When Ag_Al in IrAl (space group No. 221) is calculated with RPBE on r2SCAN geometries (remark: not checked against measurements; may not be converged with the cell's size), the dissolution energy of Ag with elemental bulk Ag and Al as reference states is 2.42 eV. We ran DD-PBE0 on r2SCAN geometries on an excess Co atom dissolved in P-doped SiO2 glass with P:Si of 1:8 (defect charge +3, EF at mid-gap, mean over cells (lowest-energy site in each)) (remark: not checked against measurements; the glass is a bond-switching model; charge or spin leaves the guest in some cells; an electronic state is unsure) and found that its solution energy relative to a free cobalt atom is 2.02 eV. When Ta_Hf in HfC (hafnium monocarbide) (space group No. 225) is calculated with r2SCAN meta-GGA (remark: not checked against measurements), the dissolution energy of Ta with elemental bulk Ta and Hf as reference states is 0.35 eV. We ran PBEsol on r2SCAN geometries on Mn on Nb's site in NbSi2 (space group P6222) (remark: not checked against measurements) and found that its dissolution energy of Mn with elemental bulk Mn and Nb as reference states is 1.49 eV. We ran optB86b-vdW on r2SCAN geometries on Mg_Hf in HfB2 (hafnium diboride) (space group No. 191) (remark: not checked against measurements; may not be converged with the cell's size) and found that its dissolution energy of Mg with elemental bulk Mg and Hf as reference states is 2.60 eV. When one CH4 molecule in glassy As2Se3 (energetically preferred site in one glass model, centered 2.63 Å from the nearest atom of the unperturbed network, closest approach H–Se at 2.70 Å) is calculated with PBE0-D3(BJ) on r2SCAN+rVV10 geometries (remark: not checked against measurements; a learned potential made the glass), the incorporation energy E_inc (free-gas reference, negative means bound) is -0.14 eV. When Sn_Ti in TiSi2 (titanium disilicide) (space group No. 63) (chemical potentials bounded by the elemental phases or spontaneous vacancy formation, competing compounds not considered) is calculated with r2SCAN meta-GGA (remark: not checked against measurements), the dissolution energy of Sn from bulk Sn (Ti-rich) is 6.25 eV and the dissolution energy of Sn from bulk Sn (Si-rich) is 4.83 eV. We ran r2SCAN+rVV10 on r2SCAN geometries on Rh_i in amorphous Zr2Al2O7 (defect charge -1, EF at mid-gap, mean over cells (lowest-energy site in each)) (remark: not checked against measurements; a learned potential made the glass) and found that its dissolution energy relative to bulk Rh is 3.48 eV and its solution energy relative to a free rhodium atom is -2.30 eV. We ran r2SCAN meta-GGA on Zn_Si in RuSi (ruthenium monosilicide) (space group No. 221) (chemical potentials bounded by the elemental phases or spontaneous vacancy formation, competing compounds not considered) (remark: not checked against measurements; may not be converged with the cell's size) and found that its dissolution energy of Zn from bulk Zn (Ru-rich) is -0.21 eV and its dissolution energy of Zn from bulk Zn (Si-rich) is 0.06 eV. We ran r2SCAN meta-GGA on Cd on N's site in Nb4N3 (space group I4/mmm) (the lowest of the inequivalent sites, rich limits set by the pure elements or spontaneous vacancies, ignoring other compounds) (remark: not checked against measurements) and found that its dissolution energy of Cd from bulk Cd (Nb-rich) is 7.08 eV and its dissolution energy of Cd from bulk Cd (N-rich) is 9.25 eV. When one N2 molecule in glassy TiSi2O6 (energetically preferred site in one glass model, centered 3.13 Å from the nearest atom of the unperturbed network, closest approach N–O at 3.10 Å) is calculated with r2SCAN on r2SCAN+rVV10 geometries (remark: not checked against measurements; a learned potential made the glass), the incorporation energy E_inc (free-gas reference, negative means bound) is -0.07 eV. We ran HSE06 on r2SCAN geometries on an additional gallium atom in an amorphous Si-rich SiN:H matrix with 13 atomic percent hydrogen (total cell charge 0, mean over cells of the lowest-energy site) (remark: not checked against measurements; the glass is a bond-switching model) and found that its solution energy relative to a free gallium atom is -0.73 eV. We ran RPBE on r2SCAN geometries on Ge on Si's site in Mo3Si (space group Pm-3n) (remark: not checked against measurements) and found that its dissolution energy of Ge with elemental bulk Ge and Si as reference states is 0.70 eV. When Ir_i in amorphous SnO2 (defect charge -1, EF at mid-gap, mean over cells (lowest-energy site in each)) is calculated with DD-PBE0 on r2SCAN geometries (remark: not checked against measurements; a learned potential made the glass; charge or spin leaves the guest in some cells; an electronic state is unsure), the solution energy relative to a free iridium atom is -3.96 eV. When Fe on Os's site in Os (space group P63/mmc) is calculated with optB86b-vdW on r2SCAN geometries (remark: not checked against measurements), the dissolution energy of Fe, referenced to bulk Fe is 0.21 eV. When In_Ta in Ta4N3 (space group No. 139) (vacancy-ordered rock-salt structure, lowest-energy inequivalent site) is calculated with r2SCAN meta-GGA (remark: not checked against measurements; the ideal crystal is unstable in this method), the dissolution energy of In with elemental bulk In and Ta as reference states is 3.40 eV. When Ru_i in Pd2Si (palladium silicide) (space group No. 189) is calculated with PBEsol on r2SCAN geometries (remark: not checked against measurements; it pushes an atom of Pd off its site), the dissolution energy of Ru, referenced to bulk Ru is 1.32 eV. We ran RPBE on r2SCAN geometries on Ni_Nb in NbB2 (niobium diboride) (space group No. 191) (remark: not checked against measurements) and found that its dissolution energy of Ni with elemental bulk Ni and Nb as reference states is 1.83 eV. When an extra W atom in amorphous GeSe (charge +2, Fermi level at mid-gap, mean over cells' lowest sites) is calculated with r2SCAN meta-GGA (remark: not checked against measurements; a learned potential made the glass; charge or spin leaves the guest in some cells; an electronic state is unsure), the dissolution energy relative to bulk W is 1.58 eV and the solution energy relative to a free tungsten atom is -6.34 eV. We ran r2SCAN meta-GGA on Pt_Nb in NbN (niobium mononitride) (space group No. 187) (remark: not checked against measurements) and found that its dissolution energy of Pt with elemental bulk Pt and Nb as reference states is 4.78 eV. When K_Cu in CuAl2 (copper dialuminide) (space group No. 140) (chemical potentials bounded by the elemental phases or spontaneous vacancy formation, competing compounds not considered) is calculated with r2SCAN meta-GGA (remark: not checked against measurements), the dissolution energy of K from bulk K (Cu-rich) is 5.65 eV and the dissolution energy of K from bulk K (Al-rich) is 5.16 eV. When one Cl2 molecule in amorphous GeS2 (at one cell's lowest site, centred 1.41 Å from the nearest atom of the undisturbed glass, closest contact Cl to S 2.76 Å) is calculated with r2SCAN+rVV10 (remark: not checked against measurements; a learned potential made the glass; for the intact gas, which may also react with the glass), the incorporation energy E_inc (free-gas reference, negative means bound) is -0.52 eV and the vibrational zero-point contribution to the solution energy E_sol is 0.02 eV. We ran RPBE on r2SCAN geometries on Sc on Ag's site in Ag (space group Fm-3m) (remark: not checked against measurements) and found that its dissolution energy of Sc, referenced to bulk Sc is -0.48 eV. We ran RPBE on rescaled r2SCAN geometries on one F atom captured by the Ti monovacancy in Ti2CN (space group No. 141) (V_Ti-trapped F, 5 Ti/1 C coordination, host C relaxed away from lattice sites, V_Ti formation counted, referenced to F2(g) and pure Ti) (remark: not checked against measurements) and found that its dissolution energy neglecting zero-point vibrations is 2.44 eV and its solution energy including r2SCAN zero-point energy is 2.46 eV. When I_i in TaN (tantalum mononitride) (space group No. 189) (most stable site, I takes a site of N and pushes that atom out, I next to 5 Ta and 5 N, host Ta/N displaced off the lattice sites, I taken from I2 gas) is calculated with r2SCAN meta-GGA (remark: not checked against measurements; the small cell strains the interstitial, raising its energy), the dissolution energy neglecting zero-point vibrations is 12.83 eV and the zero-point-corrected energy of solution ΔE_sol is 12.87 eV. When I trapped at a vacancy of Si in IrSi (space group Pnma) (I next to 6 Ir and 4 Si, including the vacancy's formation, I taken from HI with release of H2, removed Si referred to the pure element) is calculated with PBEsol on rescaled r2SCAN geometries (remark: not checked against measurements), the dissolution energy neglecting zero-point vibrations is 3.94 eV and the solution energy including r2SCAN zero-point energy is 3.96 eV. We ran RPBE on r2SCAN geometries on Y on Al's site in OsAl (space group Pm-3m) (rich limits set by the pure elements or spontaneous vacancies, ignoring other compounds) (remark: not checked against measurements) and found that its dissolution energy of Y from bulk Y (Os-rich) is 1.26 eV and its dissolution energy of Y from bulk Y (Al-rich) is 1.98 eV. When Co_i in amorphous Zn2SiO4 (defect charge +1, EF at mid-gap, mean over cells (lowest-energy site in each)) is calculated with PBEsol on r2SCAN geometries (remark: not checked against measurements; a learned potential made the glass; charge or spin leaves the guest in some cells), the dissolution energy relative to bulk Co is 1.11 eV and the solution energy relative to a free cobalt atom is -4.71 eV. We ran RPBE on r2SCAN geometries on Pt on Ni's site in Ni3Si (space group Pm-3m) (rich limits set by the pure elements or spontaneous vacancies, ignoring other compounds) (remark: not checked against measurements) and found that its dissolution energy of Pt from bulk Pt (Ni-rich) is 0.12 eV and its dissolution energy of Pt from bulk Pt (Si-rich) is -0.45 eV. When Zr_i in amorphous Ru70Ta30 (largest interstitial voids as initial sites, relaxed, arithmetic mean over sites) is calculated with PBEsol on r2SCAN geometries (remark: not checked against measurements; a learned potential made the glass), the dissolution energy relative to bulk Zr is -0.51 eV and the solution energy at the easiest hop's saddle against bulk Zr is 1.55 eV.